Computed values

## Sc2BiSbO8 [Cmmm], (010) surface, 10.4 Å film
MS1 results
E$_{vac}$ − E$_{VBM}$: 7.42 eV

## SbAsO$_{3}$, neutral antisite As on the Sb sublattice (As$_\text{Sb}$) in a sheet, 30-atom cell
HISS results
remark: doubtful
E$_{vac}$ − E$_{VBM}$: 7.14 eV

## trigonal MgCuAs(11$\bar{2}$0) surface [P3m1, No. 156], 4.1 Å film
HSE results
E$_{vac}$ − E$_{VBM}$: 5.09 eV

## ScSe$_{2}$, Zr incorporated on the Sc sublattice (Zr$_\text{Sc}$) in a sheet, 1 in 12
GGA-PBEsol results
E$_{vac}$ − E$_{VBM}$: 5.45 eV

## AgMnBr3(110) [C2/m], 11.5 Å film
HSE results
E$_{vac}$ − E$_{VBM}$: 7.49 eV

## monoclinic Ca$_{2}$Ti$_{2}$SnO$_{8}$(110) surface [C2/m, No. 12], 15.8 Å film
r²SCAN results
E$_{vac}$ − E$_{VBM}$: 6.39 eV

## cotunnite hafnium(IV) oxide(010) surface [Pnma, No. 62], 6.6 Å film
HISS+SOC results
E$_{vac}$ − E$_{VBM}$: 9.70 eV

## In5Cl3I2 [C2/m], (010) surface, 9.5 Å film
r²SCAN results
E$_{vac}$ − E$_{VBM}$: 5.31 eV

## In2Ga2P3As, (11-20) film, about 10 Å thick (on the ordered crystal's own axes), with N for the outermost As
HISS results
E$_{vac}$ − E$_{VBM}$: 5.79 eV

## monoclinic HfSeTe [Cm, No. 8], 2D sheet, 2 layers
r²SCAN+D3(BJ) results
E$_{vac}$ − E$_{VBM}$: 4.95 eV

## orthorhombic AgInHfS$_{3}$(110) surface [Cmcm, No. 63], 10.5 Å film
MS0 results
E$_{vac}$ − E$_{VBM}$: 5.29 eV

## trigonal MgZn$_{3}$Te$_{4}$(11$\bar{2}$0) surface [P3m1, No. 156], 4.3 Å film
GGA-PBEsol results
E$_{vac}$ − E$_{VBM}$: 5.73 eV

## monoclinic Hf$_{2}$S$_{3}$Se [Pm, No. 6], 2D sheet, 2 layers
rVV10 results
E$_{vac}$ − E$_{VBM}$: 6.12 eV

## RbLi2F3 [I4/mmm], (100) surface, 7.7 Å film
HISS results
E$_{vac}$ − E$_{VBM}$: 9.17 eV

## Ag2HgSnS3Te [Cm], (010) surface, 16.3 Å film
LDA results
E$_{vac}$ − E$_{VBM}$: 6.02 eV

## monoclinic TlHClBr(010) surface [Cm, No. 8], 12.5 Å film
HLE17 results
E$_{vac}$ − E$_{VBM}$: 7.22 eV

## tetragonal BeZn$_{3}$Se$_{4}$(100) surface [I$\bar{4}$2m, No. 121], 8.3 Å film
HSE results
E$_{vac}$ − E$_{VBM}$: 6.51 eV

## rhombohedral copper indium disulfide (CuInS$_{2}$) [R3m, No. 160], (11$\bar{2}$0)-oriented surface, 5.8 Å film
LDA results
E$_{vac}$ − E$_{VBM}$: 5.01 eV
experimental value: CuInS2 (I-42d): ionisation energy = 5.05 eV

## Hg3ZnSe4 [I-42m], (100) surface, 6.0 Å film
r²SCAN results
E$_{vac}$ − E$_{VBM}$: 6.12 eV

## MgSn$_{2}$As$_{2}$, thin film exposing the (11$\bar{2}$0) face, about 8 Å thick (on the ordered crystal's own axes)
r²SCAN results
E$_{vac}$ − E$_{VBM}$: 4.74 eV

## HRhS$_{2}$, 2D sheet
LAK results
E$_{vac}$ − E$_{VBM}$: 5.83 eV

## LiYPo2 [R-3m], (11-20) surface, 13.1 Å film
HSE results
E$_{vac}$ − E$_{VBM}$: 5.01 eV

## orthorhombic Cd$_{2}$ZnSSe$_{2}$(110) surface [Cmc2$_{1}$, No. 36], 12.4 Å film
HISS results
E$_{vac}$ − E$_{VBM}$: 6.43 eV

## CdZnSSe [Pm], (010) surface, 14.1 Å film
GGA-PBEsol results
E$_{vac}$ − E$_{VBM}$: 5.75 eV

## monoclinic W$_{3}$Mo$_{2}$S$_{5}$Se$_{5}$ [Cm, No. 8], 2D sheet, 1 layer
r²SCAN+D3(BJ) results
remark: doubtful
E$_{vac}$ − E$_{VBM}$: 5.60 eV

## rhombohedral KLi$_{2}$As(11$\bar{2}$0) surface [R$\bar{3}$m, No. 166], 11.0 Å film
MS2 results
E$_{vac}$ − E$_{VBM}$: 3.69 eV

## YInSe2 [R3m], (11-20) surface, 8.1 Å film
r²SCAN results
E$_{vac}$ − E$_{VBM}$: 4.65 eV

## BaCaGe [Pnma], (100) surface, 4.2 Å film
r²SCAN results
E$_{vac}$ − E$_{VBM}$: 2.33 eV

## monoclinic lanthanum pyrosilicate (La$_{2}$Si$_{2}$O$_{7}$) [C2/m, No. 12], (110)-oriented surface, 17.0 Å film
HISS results
E$_{vac}$ − E$_{VBM}$: 7.05 eV

## tetragonal YAuO(100) surface [P4/nmm, No. 129], 5.7 Å film
SG4 results
E$_{vac}$ − E$_{VBM}$: 3.54 eV

## Sr4CaO5 [I4/m], (001) surface, 5.1 Å film
r²SCAN results
E$_{vac}$ − E$_{VBM}$: 3.60 eV

## RbVCl6 [C2/m], (010) surface, 10.3 Å film
r²SCAN results
E$_{vac}$ − E$_{VBM}$: 7.52 eV